Simulation summary

- polar Pca2₁ phase of ZrO2 with 6.25 cat.% La and 3.12 cat.% W, stress-free, single Zr29La2WO64 special quasirandom structure, lowest-barrier path found without constraints for polarization reversal in 32 formula units: r2SCAN+rVV10 (remark: not checked against measurements) ferroelectric switching barrier 14.1 meV per formula unit
- HfO2:Y (Pca2₁, 12.5% cation-site substitution, 3.12% of O sites vacant for charge balance), (001) epitaxial film, biaxial strain of +2%, alloy modelled by one Hf28Y4O62 SQS, spatially uniform switching by oxygen transit through the metal planes, via Pbcm: GGA-PBEsol (remark: not checked against measurements) ferroelectric switching barrier 183.2 meV per formula unit, energy of the switched state relative to the initial state, with the dopant sites unchanged 18.7 meV per formula unit, spontaneous polarization Ps (half the switched charge along c) 74.5 μC cm⁻²
- HfO2:Sr (Pca2₁, 6.25% cation-site substitution, 3.12% of O sites vacant for charge balance), Hf30Sr2O62 SQS (one configuration), (111) film strained biaxially by 0%, collective polarization reversal with role reversal of polar and spacer layers: r2SCAN+rVV10 (remark: not checked against measurements) ferroelectric switching barrier 71.6 meV per formula unit, energy of the switched state relative to the initial state, with the dopant sites unchanged 56.7 meV per formula unit, spontaneous polarization Ps (half the switched charge along c) 46.3 μC cm⁻², projection of the spontaneous electric polarisation onto the film normal 26.9 μC cm⁻²
- polar orthorhombic Hf0.5Zr0.5O2 with Ti substituting for 12.5% of the cations, (001) epitaxial film, biaxial strain of +2%, alloy modelled by one Hf14Zr14Ti4O64 SQS, spatially uniform switching by oxygen transit through the metal planes, via Pbcm: HSE06 on r2SCAN+rVV10 geometries (remark: not checked against measurements) ferroelectric switching barrier 191.3 meV per formula unit
- polar orthorhombic (Pca21) ZrO2 with Y on 3.12% of the cation sites and V on 3.12% of the cation sites, stress-free, one quasi-random Zr30YVO64 cell, uniform polarization reversal through the tetragonal structure: r²SCAN (remark: not checked against measurements) ferroelectric switching barrier 21.4 meV per formula unit, energy of the switched state relative to the initial state, with the dopant sites unchanged -4.6 meV per formula unit, spontaneous polarization Ps (half the switched charge along c) 45.6 μC cm⁻²
- polar orthorhombic (Pca21) HfO2 with Ca on 3.12% of the cation sites, compensating vacancies on 1.56% of the O sites and uncompensated vacancies on 3.12% of the O sites, stress-free, one quasi-random Hf31CaO61 cell, lowest unconstrained path found for polarization reversal in 32 formula units: r2SCAN+rVV10 (remark: not checked against measurements; may be too high; the saddle is unconfirmed; may be too low; its saddle is one of uniform reversal; a path that begins at a vacancy wasn't tried) ferroelectric switching barrier 55.6 meV per formula unit
- Pca2₁ ZrO2 with an uncompensated oxygen-vacancy concentration of 1.56% of the O sublattice, (111) film, +2% biaxial strain, Zr32O63 supercell, uniform switching with polar and spacer layers exchanging roles: HSE06 on r2SCAN+rVV10 geometries (remark: not checked against measurements) ferroelectric switching barrier 28.1 meV per formula unit
- noncentrosymmetric orthorhombic Pca2₁ polymorph of ZrO2, (011) film, biaxial strain ε = +2%, lowest-lying unconstrained +P to −P path found, 32 f.u.: HSE06 on r2SCAN+rVV10 geometries (remark: not checked against measurements) ferroelectric switching barrier 29.0 meV per formula unit
- lutetium-doped wurtzite GaN (33.3% of cation sites), (0001) epitaxial film, biaxial strain of +2%, alloy modelled by one Ga32Lu16N48 SQS, spatially uniform P reversal passing through hexagonal BN-like layers: r2SCAN+rVV10 (remark: not checked against measurements) ferroelectric switching barrier 249.7 meV per formula unit, energy of the switched state relative to the initial state, with the dopant sites unchanged 1.2 meV per formula unit, spontaneous polarization Ps (half the switched charge along c) 100.5 μC cm⁻²
- HfO2:Ho (Pca2₁, 12.5% cation-site substitution, 3.12% of O sites vacant for charge balance), zero external stress, single Hf28Ho4O62 SQS cell, concerted ferroelectric switching via tetragonal geometry: DFT-LDA (remark: not checked against measurements) ferroelectric switching barrier 32.1 meV per formula unit, energy of the switched state relative to the initial state, with the dopant sites unchanged 31.5 meV per formula unit, spontaneous polarization Ps (half the switched charge along c) 38.3 μC cm⁻²
- HfO2:Ho (Pca2₁, 6.25% cation-site substitution, 1.56% of O sites vacant for charge balance), σ = 0, Hf30Ho2O63 SQS (one configuration), homogeneous P reversal through Pbcm, O anions traversing the metal planes: GGA-PBEsol (remark: not checked against measurements) ferroelectric switching barrier 164.4 meV per formula unit, energy of the switched state relative to the initial state, with the dopant sites unchanged 2.9 meV per formula unit, spontaneous polarization Ps (half the switched charge along c) 67.0 μC cm⁻²
- Li/Si co-substituted wurtzite GaN with cation-site fractions of 8.33% Li and 16.7% Si, cell relaxed to zero stress, single Ga36Si8Li4N48 SQS, all units switched together via the layered hexagonal phase: HSE06 on r2SCAN+rVV10 geometries (remark: not checked against measurements) ferroelectric switching barrier 479.1 meV per formula unit